α-cristobalite SiO2(101) terminated by 4.9 non-geminal single silanol groups per nm², reaction O-InMe2* + NH3 → O-InMe(NH2)* + CH4 (co-reactant's ligand exchange; following O-H* + InMe3 → O-InMe2* + CH4; the grafted In is bonded to one O and one OH of the surface), in-plane supercell area 1.63 nm² by rev-vdW-DF2//r²SCAN+rVV10 (remark: r2SCAN+rVV10 missed its lab check on barriers) → activation energy with respect to the adsorbed reactant 1.11 eV, TS energy vs. separated reactants 0.33 eV, reverse barrier from the adsorbed products 1.06 eV